Simulation summary

Within B3LYP-D4/C-PCM, the transition state in the aqueous cleavage of the Ge-H bond of GeH3-H by water (helped by NH3) (3 further explicit waters, etchant at 1 mol/L, direct path with no adduct; at this point: Ge-O forms, Ge-H breaks and H transfer) is found to have a Ge–H_LG distance (LG: leaving group) of 1.950 Å, an unsigned wavenumber of the imaginary mode of 1155 cm-1, an internuclear distance of the nascent Ge–O bond of 1.975 Å and a bond angle between the attacking and departing groups of 178 deg.
Within r²SCAN, manganese on the indium sublattice at the P-core 90° Shockley partial dislocation in cubic InP [F$\bar{4}$3m, #216] (Burgers vector 1/6⟨112⟩, line along ⟨110⟩, glide plane (111), core structure: glide set, with the double-period reconstruction, one defect per 16.7 Å of line) (remark: this method missed its lab check in Si; includes the potential of a charged line, which depends on the cell) is found to have a defect–dislocation binding energy for q = -1, positive for attraction of 0.52 eV.
Within r²SCAN+rVV10, an antiparallel bilayer of MoGe2N4 with its upper layer shifted 5/12 of the cell's long diagonal from AbBcBbA AcCbCcA stacking (sites lettered from the bottom, anions in capitals, AbBcBbA BaAcAaB is at 1/3) (remark: not checked against measurements) is found to have an E − E(AbBcBbA BaAcAaB) of 17.32 meV per unit cell and a spacing of the atomic planes bounding the van der Waals gap of 2.824 Å.
The band of the Si-H stretch of SiH bonded to three C (the lower in wavenumber of 2 such; one mode per cell) beside the reacting site before the step SiH4(g) → SiH3* + H* (at two bonded surface atoms (bare Si and bare C)) on otherwise H-passivated (11$\bar{2}$0) surface of 4H-SiC (cell covering 1.1 square nanometres) was studied in rev-vdW-DF2 (remark: not checked against measurements), where its per-cell infrared absorption intensity for light polarized normal to the surface equals 26 km/mol.
Within r²SCAN, B on Al's site next to a vacancy of N in wurtzite AlN [P63mc] (charge +2, Cs symmetry) is found to have an average distance between the defect B atom and 3 neighboring N atoms of 1.531 Å and a total magnetic moment (spin contribution) of 1 μ_B.
Within r²SCAN+rVV10, a C atom (in CH3; bonded to 3 H, and to In of the surface) of the adsorbed product of the step InMe3 → InMe2* + Me* on clean InAs(110) surface (at a coverage of 0.64/nm²) (remark: the product may have lower forms) is found to have a bond length d(C-H) of 1.09 Å, a r(C_ads–In_surf) of 2.17 Å and a height z (z = 0 at the top heavy atom of the adsorbate-free surface) of 1.6 Å.
Within PBEsol on HSE06 geometries, Ca substituting for Al in alpha-Al$_{2}$O$_{3}$ [R$\bar{3}$c, #167] (charge +2, spin 3/2, about C3 symmetry, nucleus: Al with 6 O at 1.82 to 1.99 Å, 3.25 Å from the atom with the most spin, mean of 3 alike) (remark: the ground state is unsure) is found to have a ²⁷Al C$_{Q}$ of 2.80 MHz and a net unpaired spin inside the atomic Voronoi polyhedron of -0.001 electrons.
the reaction NiCp(NO)* → Ni(NO)* + (Cp)* on Si-terminated NiSi2(111) precovered with 2.6 N(CH3)2 per nm² (1.15 nm² of surface per periodic cell) was studied in rev-vdW-DF2, where its d(Ni–C) at the transition state for the bond being cleaved equals 2.15 Å, its ν‡ (magnitude of the imaginary frequency, fixed slab) equals 63 cm-1, its net Bader charge of the adsorbate at the transition state equals -1.29 e and its zero-point vibrational energy correction to the forward reaction barrier equals -0.02 eV.
Within PBEsol ΔSCF on r²SCAN+rVV10 geometries, a Cl atom (in ClF, which has no bond to the surface; bonded to F) of reacted ClF3 (split into ClF (with no bond to the surface), CH3F (with CH3 from the slab, with no bond to the surface) and F (on Si)) on Si(111) surface with each topmost Si atom capped by one CH$_{3}$ (at a coverage of 0.87/nm²) (remark: other products may be lower; less sure, as electrons probably drifted into a level that the hole pulls down; a charge-transfer final state, so the main line may lie higher) is found to have a Cl 2p3/2 core-level binding energy (CLBE, from the surface's pre-adsorption vacuum level, aligned to one measured peak) of 203.50 eV.
Within DD-PBE0 on HSE06 geometries, a complex of a missing As atom and Si substituting for Ga in ZB GaAs (charge +1, spin 1/2, about Cs symmetry, nucleus: As with 4 Ga at 2.45 to 2.46 Å, 6.18 Å from the atom with the most spin, mean of 2 alike) (remark: this charge is never the stable one) is found to have an eQV_zz/h at the ⁷⁵As nucleus of 9.92 MHz and a net unpaired spin inside the atomic Voronoi polyhedron of 0.017 electrons.
Br substituting for O in monoclinic HfO$_{2}$ (charge 0, spin 1/2, on the O site with 3 Hf at a mean 2.08 Å, about C1 symmetry, nucleus: Hf with 7 O at 2.05 to 2.26 Å, 5.48 Å from the atom with the most spin) was studied in HSE06, where its net unpaired spin inside the atomic Voronoi polyhedron equals 0.005 electrons and its N$_{d}$↑ − N$_{d}$↓ in the atom's PAW sphere equals 0.004 electrons.
Within r²SCAN-D4//ωB97X-D3(BJ), the gas-phase dissociative electron attachment e⁻ + Co(CO)(NO)(thf) → Co(NO)(thf)⁻ (as loosely held pieces) + CO (thf: tetrahydrofuran) (remark: not checked against measurements) is found to have a thermochemical threshold at 0 K of 1.96 eV.
gaseous TeH(OEt) (name: ethoxohydridotellurium) was studied in G0W0@ωB97X-D3(BJ)//ωB97X-D3(BJ) (remark: not checked against measurements), where its negative of the energy of occupied level 8 relative to vacuum, counted from the highest, degenerate levels grouped equals 15.8 eV, its negative of the energy of occupied level 9 relative to vacuum, counted from the highest, degenerate levels grouped equals 16.3 eV, its negative of the energy of occupied level 10 relative to vacuum, counted from the highest, degenerate levels grouped equals 20.0 eV, its negative of the energy of occupied level 11 relative to vacuum, counted from the highest, degenerate levels grouped equals 20.5 eV, its negative of the energy of occupied level 12 relative to vacuum, counted from the highest, degenerate levels grouped equals 24.2 eV and its negative of the energy of occupied level 13 relative to vacuum, counted from the highest, degenerate levels grouped equals 30.7 eV.
B on Si's site with added H near the interface of pseudomorphic Si0.75Ge0.25 on Si(001) (located in Si$_{0.75}$Ge$_{0.25}$, interface 1 at a distance of 7.6 Å) was studied in HISS (remark: one site in one model; not checked against measurements), where its binding energy relative to an isolated H atom (positive if bound) with the Fermi level at the valence band maximum of Si$_{0.75}$Ge$_{0.25}$ equals 2.29 eV, its H binding energy relative to the gas-phase atom (positive when bound, E$_{F}$ midway between the VBM and CBM of Si$_{0.75}$Ge$_{0.25}$) equals 1.70 eV and its energy cost of removing the bound H as a free atom with E$_{F}$ at the conduction band edge of Si$_{0.75}$Ge$_{0.25}$ equals 1.12 eV.
Within r²SCAN+rVV10, the band of the symmetric Mo-O stretch of O bonded to Mo (one mode per cell) at the reacting site after the step O-H* + MoO2Cl2 → O-MoO2Cl* + HCl on a-InGaZnO$_{4}$ (6.9 OH/nm²) (cell covering 1.2 square nanometres) (remark: one small patch, and a learned potential made the glass; the product may have lower forms) is found to have a mean bond distance of the stretching bonds of 1.699 Å and a Cartesian interatomic force constant along the bond of 45.2 eV/Å².
Within r²SCAN, an In atom (bonded to 5 O; 3.91 Å from the defect) at an O vacancy holding one H (charge -1; as H on metal; the missing O was bonded to 3 In; nearest metals In at 1.7 Å, In at 1.9 Å, In at 2.3 Å, Zn at 3.0 Å and In at 3.8 Å) in non-crystalline In-Zn oxide of metal composition In:Zn = 5:1 (remark: not checked against measurements; a learned potential made the glass; it may ionize in a larger cell; metals trap two of the electrons, and in HSE06 such forms are almost never as stable as charge +1; without the cell's charged background, about 0.2 eV higher per unit of positive charge; with the core hole its sign may differ) is found to have a ΔE$_{B}$(In 1s, initial state) with respect to the pristine-film In average of -0.06 eV and an In 1s binding energy shift in the initial-state approximation, relative to the same atom without the defect of 0.04 eV.
HI on Cl/Ru(0001) at an Cl precoverage of 5.9 atoms/nm² (1.02 nm² of surface per periodic cell) was studied in r²SCAN+rVV10//rev-vdW-DF2 (remark: the same calculation in rev-vdW-DF2 missed its lab check on clean surfaces), where its E$_{ads}$ (negative if bound) equals -0.98 eV.
Within DD-PBE0 on HSE06 geometries, a complex of Y substituting for Zr and Sc substituting for Hf in HfZrO$_{4}$ [Pc, #7] (polar orthorhombic phase, Hf and Zr in alternate (001) planes, charge -1, spin 1/2, about C1 symmetry, nucleus: Hf with 7 O at 2.03 to 2.26 Å, 4.55 Å from the atom with the most spin) (remark: this charge is never the stable one) is found to have a net unpaired spin inside the atomic Voronoi polyhedron of 0.002 electrons.
An ordered monolayer of the carboxylic acid C7H6O2 (R-COOH → RCOO* + ½ H2, R = phenyl) on clean Ir(111) (surface density 5.24 molecules per nm², 2 in each cell) was studied in r²SCAN+rVV10 on rev-vdW-DF2 geometries (remark: this kind of calculation missed its lab check; such changes were mostly too negative), where its ΔWF upon coating equals -2.49 eV.
Li on Zn's site next to a vacancy of O in wurtzite ZnO [P63mc] (charge 0, spin 1/2, about Cs symmetry, nucleus: O with 4 Zn at 1.94 to 1.99 Å, 1.94 Å from the atom with the most spin, mean of 2 alike, the higher in isotropic coupling's size of 2 such) was studied in HSE06 (remark: this charge is never the stable one), where its local p-channel spin population (PAW-sphere projection) equals 0.025 electrons.
Within HSE06, vanadium (V, which isn't a vacancy) on B's site in BN [F-43m] (charge 0, spin 1, about Td symmetry, nucleus: B with 4 N at 1.52 to 1.58 Å, 2.61 Å from the atom with the most spin, mean of 12 alike) (remark: in a test radical the isotropic part was over 25% off the all-electron value) is found to have a boron-11 hyperfine tensor eigenvalue closest to zero of 5.54 MHz, a principal ¹¹B hyperfine coupling constant with the second-largest absolute value of 5.75 MHz, a largest-magnitude principal value of the ¹¹B hyperfine tensor of 9.85 MHz and a part of the ¹¹B hyperfine constant a$_{iso}$ due to core-electron spin polarization of -0.35 MHz.
Within r²SCAN+rVV10//rev-vdW-DF2, SiHI$_{2}$ adsorbed on Si-terminated PtSi(011) (axes b < a < c) precovered with 5.1 F per nm² (1.58 nm² of surface per periodic cell) (remark: the same calculation in rev-vdW-DF2 missed its lab check on clean surfaces) is found to have a formation energy E$_{f}$ with respect to gaseous HI, SiH$_{4}$ and H$_{2}$ of -2.09 eV and a ΔΔE_ads vs. clean surface (positive = weaker binding) of 0.77 eV.
the gas-phase dissociation VH(OEt)3 → V(OEt)3 + H was studied in r²SCAN-D4//ωB97X-D3(BJ) (remark: not checked against measurements), where its dissociation energy at 0 K equals 2.40 eV.
Within LC-ωPBE-D3(BJ)/SMD//B3LYP-D4 with no outer waters and a literature proton hydration energy, the loss of H⁺ from [Mn(C$_{2}$H$_{7}$NO)(H$_{2}$O)$_{4}$]²⁺ to form [Mn(C$_{2}$H$_{7}$NO)(OH)(H$_{2}$O)$_{3}$]⁺ in aqueous solution (ligand, in any protonation state: ethanolamine) (remark: the same calculation in ωB97M-V/SMD missed its lab check; the method's mean absolute error on like measurements is 4.1 log units) is found to have an acid dissociation constant (pKa) at 25 °C of 12.2.